Calculated properties

RbTmSiSe4 (P21/m) was studied in HSE06 (remark: 4f levels left out), where its computed minimum direct band gap equals 2.93 eV.
Na3InPu3Se8 (sodium indium plutonium selenide) (R-3m, No. 166) was studied in r2SCAN+rVV10, where its N_5s(E_F) of In in states/(eV·In atom) equals 0.006, its N_5p(E_F) of In in states/(eV·In atom) equals 0.001, its N_6d(E_F) of Pu in states/(eV·Pu atom) equals 0.040, its N_5f(E_F) of Pu in states/(eV·Pu atom) equals 2.71 and its N_4p(E_F) of Se in states/(eV·Se atom) equals 0.034.